First-principles data

- amorphous ternary oxide containing gallium and zinc in a mole ratio of 5 to 1, O atom (bonded to 3 Ga; 3.17 Å from the defect) at an O vacancy holding one H (charge -1; as H on metal; the missing O was bonded to 3 Ga; nearest metals Ga at 1.8 Å, Ga at 1.8 Å, Ga at 1.9 Å, Zn at 3.6 Å and Ga at 3.6 Å): r²SCAN (remark: not checked against measurements; a learned potential made the glass; metals trap two of the electrons; without the cell's charged background, about 0.2 eV higher per unit of positive charge; with the core hole its sign may differ) initial-state oxygen 1s core-electron binding energy minus its mean value in the film without defects 0.12 eV, O 1s BE shift (initial state only, same atom, defective minus pristine) -0.20 eV
- amorphous In-Ga-Zn-O (In:Ga:Zn = 1:1:2), O atom (bonded to 1 In, 1 Ga and 2 Zn; 2.91 Å from the defect) at an O vacancy holding one H (charge +1; as H on metal; the missing O was bonded to 2 Ga and 1 Zn; nearest metals Ga at 1.7 Å, Zn at 2.1 Å, Ga at 2.4 Å, Zn at 3.5 Å and Zn at 3.6 Å): r²SCAN (remark: not checked against measurements; a learned potential made the glass; without the cell's charged background, about 0.2 eV higher per unit of positive charge; with the core hole its sign may differ) initial-state oxygen 1s core-electron binding energy minus its mean value in the film without defects 0.32 eV, O 1s BE shift (initial state only, same atom, defective minus pristine) 0.09 eV